Computed values

| Compound | Space group | System | Theory | Remark | Result |
|---|---|---|---|---|---|
| Ba2 Sb1 | I4/mmm | -0.5% [110] uniaxial strain | LAK | - | calculated electronic band gap 0.0 eV |
| ordered Cd₀.₇₅Zn₀.₂₅Te | Pmm2 | - | PET-MAD-S 1.6 (machine-learned potential) | without LO-TO splitting | highest Γ-point phonon frequency 172 cm⁻¹ |
| ZnIn2SSe3 | P1 | - | PET-OMat-S (machine-learned potential) | - | G_VRH 16.96 GPa; E_Hill 42.83 GPa; Poisson's ratio (Hill) 0.263; longitudinal acoustic velocity (polycrystalline average) 3.294 km s⁻¹; polycrystalline transverse sound velocity 1.869 km s⁻¹; elastic Debye temperature θ_D 204.8 K |
| TiGeO4 | I-4m2 | -2% biaxial strain in the (001) plane | PET-OMAD-S (machine-learned potential) | - | mean atomic volume 11 Å3/atom |
| O7 Sb2 Zn2 | C2/c | - | r2SCAN | - | softest optical mode frequency at q = 0 (negative if unstable) 39.58 cm⁻¹; orientationally averaged electronic relative permittivity ε_r,∞ 3.607; long-wavelength refractive index n_∞ averaged over polarisation directions 1.899 |
| Br4 K1 Rb2 Tl1 | P2/m | - | r²SCAN+SOC | - | effective mass of electrons 0.72 m_e |
| Br1 C1 Cl1 P2 Sr2 | Cm | - | r2SCAN | - | softest optical mode frequency at q = 0 (negative if unstable) 46.37 cm⁻¹ |
| Ca2 Cu2 In1 | Immm | - | r²SCAN+SOC | - | E_f -0.3 eV per atom |